Formula; Theory; Birefringence; Index of refraction
wolframite-type scandium tantalate; r2SCAN, of the electrons alone, at long wavelengths; 0.098; 2.160